compound, space group, method, remark, ΔH_f [eV atom⁻¹], lab value
ZrNbMn2, Fm-3m, PBEsol, -, -0.10, -
magnesium ruthenium oxide MgRuO4, I4_1/a, LAK, doubtful: it includes the strain energy of another functional's geometry, -1.63, -
chalcopyrite CdSiP2, -, PBEsol, -, -0.21, "formation enthalpy = -108.8 kJ/mol, or -0.2819 eV/atom"
lanthanum rhodium silicide LaRhSi2, Cmcm, SOGGA, doubtful: it includes the strain energy of another functional's geometry, -1.02, -